* bare cubic TaN(100), distorted, F atom (in CF2; bonded to C; one of 2 alike) of reacted CF4 (split into CF2 (on Ta) and 2 × F (on Ta)), coverage 0.65 per nm²: PBEsol ΔSCF on r2SCAN+rVV10 geometries (remark: not checked against measurements; the thin slab distorts; the surface is metastable, as it has a lower form; the slab is probably too thin, so it may be 0.4 eV off; other products may be lower) core-level F 1s binding-energy shift (relative to F bonded to C in gaseous CF4, after adding the adsorbate-free surface's work function) -5.05 eV
* 0.5 ML O(3-fold hollow)/Mo(110)-(2×1), F atom (in F5W; bonded to W; one of 3 alike) of the adsorbed product of the step WF6 → WF5* + F*, at a coverage of 0.89/nm²: PBEsol ΔSCF on r2SCAN+rVV10 geometries (remark: not checked against measurements; the product may have lower forms) core-level F 1s binding-energy shift (relative to F bonded to W in gaseous WF6, after adding the adsorbate-free surface's work function) -3.97 eV
* TiSi2(001) (Strukturbericht C54, clean surface), F atom (bonded to Mo) of intact adsorbed MoF6, at a coverage of 0.64/nm²: r2SCAN ΔSCF on r2SCAN+rVV10 geometries (remark: not checked against measurements; the thin slab distorts; the surface is metastable, as it has a lower form; partly dissociated, with a bond stretched by over 18%; at best metastable, as a reacted form is lower; a bond of the surface opens) core-level F 1s binding-energy shift (relative to F bonded to Mo in gaseous MoF6, after adding the adsorbate-free surface's work function) -5.88 eV, initial-state part of the F 1s shift (relative to F bonded to Mo in gaseous MoF6, after adding the adsorbate-free surface's work function) -3.47 eV, final-state (screening) part of the F 1s shift (relative to F bonded to Mo in gaseous MoF6, after adding the adsorbate-free surface's work function) -2.41 eV
* bare (110) face of RuAl, F atom (in F4W; bonded to W, and to Al of the surface) of reacted WF6 (split into F4W (on Al and Ru) and 2 × F (on Al and Ru)), at a coverage of 1.00/nm²: r2SCAN ΔSCF on r2SCAN+rVV10 geometries (remark: not checked against measurements; other products may be lower) core-level F 1s binding-energy shift (relative to F bonded to W in gaseous WF6, after adding the adsorbate-free surface's work function) -3.47 eV, initial-state part of the F 1s shift (relative to F bonded to W in gaseous WF6, after adding the adsorbate-free surface's work function) -0.88 eV, final-state (screening) part of the F 1s shift (relative to F bonded to W in gaseous WF6, after adding the adsorbate-free surface's work function) -2.59 eV
* bare (110) face of NiAl, F atom (bonded to C; one of 6 alike) of intact adsorbed hexafluoroacetylacetone (enol), at a coverage of 1.08/nm²: PBEsol ΔSCF on r2SCAN+rVV10 geometries (remark: not checked against measurements) core-level F 1s binding-energy shift (relative to F bonded to C in gaseous Hhfac, 1.34 Å from its heavy neighbour, after adding the adsorbate-free surface's work function) -2.18 eV
* Si, Se(Si)-F(i) associate, charge +1, atom: F with 1 Si at 1.62 Å, part of the defect: HSE06 ΔSCF on r2SCAN geometries (remark: such values missed their lab check, which had only other elements; one k-point can split like atoms by about 0.3 eV) core-level F 1s binding-energy shift (relative to interstitial F at charge +1) -2.11 eV
* OH-terminated α-cristobalite SiO2(101) bearing 4.9 single Si–OH groups per square nanometer, F atom (bonded to B; F-B 1.34 Å) of intact adsorbed BF3, at a coverage of 0.61/nm²: PBEsol ΔSCF on r2SCAN+rVV10 geometries (remark: not checked against measurements) core-level F 1s binding-energy shift (relative to F bonded to B in gaseous BF3) -2.62 eV
* clean (111) surface of aluminum, F atom (in F5Mo; bonded to Mo) of the adsorbed product of the step MoF6 → MoF5* + F*, at a coverage of 0.91/nm²: RPBE ΔSCF on r2SCAN+rVV10 geometries (remark: not checked against measurements; the product may have lower forms; a charge-transfer final state, so the main line may lie higher) core-level F 1s binding-energy shift (relative to F bonded to Mo in gaseous MoF6, after adding the adsorbate-free surface's work function) -5.66 eV
* O/TiN(111) (1 ML in bulk-continuation N sites, 1/3 of the O present as OH), F atom (bonded to Ti of the surface) of adsorbed atomic F, at a coverage of 1.08/nm²: RPBE ΔSCF on r2SCAN+rVV10 geometries (remark: not checked against measurements; an idealized termination; a bond of the surface opens; the hole is probably overscreened in this small cell) core-level F 1s binding-energy shift (relative to F bonded to H in gaseous HF, after adding the adsorbate-free surface's work function) -5.75 eV
* amorphous Al2O3 with a surface fluorine density of 7.2 nm⁻², F atom (bonded to Xe, and to Al of the surface) of intact adsorbed XeF2, at a coverage of 0.90/nm²: PBEsol ΔSCF on r2SCAN+rVV10 geometries (remark: not checked against measurements; one small patch, and a learned potential made the glass; the surface is metastable, as it has a lower form; at best metastable, as a reacted form is lower; less sure, as electrons probably drifted into a level that the hole pulls down) core-level F 1s binding-energy shift (relative to F bonded to Xe in gaseous XeF2) 1.22 eV
* AlN(0001) slab with a mixed top termination of 75% Al–NH2 and 25% Al–NH3, F atom (in C4HF5; bonded to C; F-C 1.32 Å; one of 2 alike) of reacted hexafluorobutadiene (split into C4HF5 (with H from the slab, on N) and F (with no bond to the surface)), at a coverage of 1.00/nm²: HSE06 ΔSCF on r2SCAN+rVV10 geometries (remark: not checked against measurements; the slab has an unscreened polarization field; other products may be lower) core-level F 1s binding-energy shift (relative to F bonded to C in gaseous C4F6, 1.31 Å from its heavy neighbour) -2.90 eV
* NH2- and NH-covered beta-phase Si3N4(0001) (6.0 and 6.0 per nm², respectively), F atom (in F5H5HfN3W; bonded to W) of the adsorbed product of the step Hf-N-H* + WF6 → Hf-N-WF5* + HF (earlier: HfCl4 binds at N-H and loses Cl as HCl, then NH3 replaces the grafted group's Cl with NH2, releasing HCl (three times)), at a coverage of 0.67/nm²: r2SCAN ΔSCF on r2SCAN+rVV10 geometries (remark: not checked against measurements; the product may have lower forms) core-level F 1s binding-energy shift (relative to F bonded to W in gaseous WF6) -5.78 eV, initial-state part of the F 1s shift (relative to F bonded to W in gaseous WF6) -4.68 eV, final-state (screening) part of the F 1s shift (relative to F bonded to W in gaseous WF6) -1.10 eV
* clean (0001) surface of cobalt, F atom (bonded to 3 Co of the surface; one of 3 alike) of reacted NF3 (split into N (on Co) and 3 × F (on Co)), at a coverage of 1.19/nm²: RPBE ΔSCF on r2SCAN+rVV10 geometries (remark: not checked against measurements; other products may be lower) core-level F 1s binding-energy shift (relative to F bonded to N in gaseous NF3, after adding the adsorbate-free surface's work function) -6.09 eV
* clean (111) surface of iridium, F atom (bonded to Ti; one of 2 alike) of intact adsorbed TiF4, at a coverage of 0.98/nm²: RPBE ΔSCF on r2SCAN+rVV10 geometries (remark: not checked against measurements) core-level F 1s binding-energy shift (relative to F bonded to Ti in gaseous TiF4, after adding the adsorbate-free surface's work function) -3.97 eV
* HfO2(-111) (monoclinic, hydroxylated, 2.3 terminal OH nm⁻² + 2.3 bridging OH nm⁻²), F atom (bonded to B, and to Hf of the surface; one of 2 alike) of intact adsorbed BF3, at a coverage of 0.76/nm²: PBEsol ΔSCF on r2SCAN+rVV10 geometries (remark: not checked against measurements) core-level F 1s binding-energy shift (relative to F bonded to B in gaseous BF3) -3.23 eV
* monoclinic Ga2O3, F(O)-Va(O) associate, charge +1, on the O site with 3 Ga at 1.84 to 1.94 Å, atom: F with 3 Ga at 2.05 to 2.12 Å and 1 O at 2.62 Å, part of the defect: HSE06 ΔSCF on r2SCAN geometries (remark: such values missed their lab check, which had only other elements) core-level F 1s binding-energy shift (relative to F on O's site at charge +1) -0.59 eV
* bare a-InGaZnO4, F atom (bonded to C; F-C 1.34 Å; one of 3 alike) of intact adsorbed hexafluoroacetylacetone (enol), at a coverage of 0.86/nm²: r2SCAN ΔSCF on r2SCAN+rVV10 geometries (remark: not checked against measurements; one small patch, and a learned potential made the glass; at best metastable, as a reacted form is lower; a bond of the surface opens) core-level F 1s binding-energy shift (relative to F bonded to C in gaseous Hhfac, 1.34 Å from its heavy neighbour) -1.07 eV, initial-state part of the F 1s shift (relative to F bonded to C in gaseous Hhfac, 1.34 Å from its heavy neighbour) -0.28 eV, final-state (screening) part of the F 1s shift (relative to F bonded to C in gaseous Hhfac, 1.34 Å from its heavy neighbour) -0.79 eV
* Ru(0001) with 1 ML of H in fcc sites, F atom (bonded to Ru of the surface) of adsorbed atomic F, at a coverage of 0.99/nm²: r2SCAN ΔSCF on r2SCAN+rVV10 geometries (remark: not checked against measurements; at best metastable, as a reacted form is lower) core-level F 1s binding-energy shift (relative to F bonded to H in gaseous HF, after adding the adsorbate-free surface's work function) -7.94 eV, initial-state part of the F 1s shift (relative to F bonded to H in gaseous HF, after adding the adsorbate-free surface's work function) -2.07 eV, final-state (screening) part of the F 1s shift (relative to F bonded to H in gaseous HF, after adding the adsorbate-free surface's work function) -5.87 eV
* clean m-ZrO2(-111), F atom (in C4F4; bonded to C; F-C 1.35 Å; one of 2 alike) of reacted hexafluorobutadiene (split into C4F4 (on O and Zr) and 2 × F (on Zr)), at a coverage of 0.75/nm²: PBEsol ΔSCF on r2SCAN+rVV10 geometries (remark: not checked against measurements; other products may be lower) core-level F 1s binding-energy shift (relative to F bonded to C in gaseous C4F6, 1.35 Å from its heavy neighbour) -1.61 eV
* bare NiSi(010), in the setting Pnma, whose b is the shortest axis, F atom (bonded to Mo, and to Si of the surface; one of 2 alike) of intact adsorbed MoF6, coverage 0.89 per nm²: r2SCAN ΔSCF on r2SCAN+rVV10 geometries (remark: not checked against measurements; the thin slab distorts; the surface is metastable, as it has a lower form; partly dissociated, with a bond stretched by over 18%; at best metastable, as a reacted form is lower) core-level F 1s binding-energy shift (relative to F bonded to Mo in gaseous MoF6, after adding the adsorbate-free surface's work function) -2.43 eV, initial-state part of the F 1s shift (relative to F bonded to Mo in gaseous MoF6, after adding the adsorbate-free surface's work function) -0.58 eV, final-state (screening) part of the F 1s shift (relative to F bonded to Mo in gaseous MoF6, after adding the adsorbate-free surface's work function) -1.85 eV
* clean (111) surface of copper, F atom (bonded to Mo; F-Mo 1.83 Å; one of 2 alike) of intact adsorbed MoF6, at a coverage of 1.14/nm²: r2SCAN ΔSCF on r2SCAN+rVV10 geometries (remark: not checked against measurements; a charge-transfer final state, so the main line may lie higher) core-level F 1s binding-energy shift (relative to F bonded to Mo in gaseous MoF6, after adding the adsorbate-free surface's work function) -4.83 eV, final-state (screening) part of the F 1s shift (relative to F bonded to Mo in gaseous MoF6, after adding the adsorbate-free surface's work function) -3.33 eV
* bare (100) face of MgO, F atom (bonded to 4 Mg of the surface) of reacted F2 (split into 2 × F (on Mg)), at a coverage of 0.71/nm²: PBEsol ΔSCF on r2SCAN+rVV10 geometries (remark: not checked against measurements; other products may be lower) core-level F 1s binding-energy shift (relative to F bonded to F in gaseous F2) -7.04 eV
* zircon-type HfSiO4, F(O)-Va(O) associate, charge +1, atom: F with 1 Si at 1.79 Å and 2 Hf at 2.25 to 2.46 Å, part of the defect: HSE06 ΔSCF on r2SCAN geometries (remark: such values missed their lab check, which had only other elements) core-level F 1s binding-energy shift (relative to F on O's site at charge +1) -1.19 eV
* uncovered (111) face of CoSi2 with a terminal silicon–cobalt–silicon trilayer, F atom (in F5W; bonded to W, and to Si of the surface; one of 2 alike) of reacted WF6 (split into F5W (on Co and Si) and F (on Si)), at a coverage of 0.91/nm²: RPBE ΔSCF on r2SCAN+rVV10 geometries (remark: not checked against measurements; other products may be lower) core-level F 1s binding-energy shift (relative to F bonded to W in gaseous WF6, after adding the adsorbate-free surface's work function) -2.72 eV